* hexagonal molybdenum monophosphide (11-20), 11.2 Å slab: PET-OMat-S (machine-learned potential) surface energy per unit area 2.29 J m-2
* AuAlS2 (No. 194), gold-site cadmium, 12.5% Cd substitution: DFT (LDA) computed largest energy gap near the Fermi level 0.864 eV, computed electronic gap between occupied and empty levels 0.000 eV
* Be2CdZnSe4 (No. 8): DFT-r2SCAN heat of formation -0.82 eV/atom
* Si2C3 (No. 119): DFT (LDA) computed largest energy gap near the Fermi level 1.117 eV, computed electronic gap between occupied and empty levels 1.117 eV